In(OH)3 (R-3), using the r²SCAN-relaxed structure by an optimally tuned hybrid with spin-orbit coupling => calculated band gap 6.12 eV [expt.: In(OH)3 (Im-3): band gap = 5.17 eV]
permingeatite (Cu3SbSe4) by rVV10 => calculated band gap 0.00 eV [expt.: band gap = 0.31 eV (298 K)]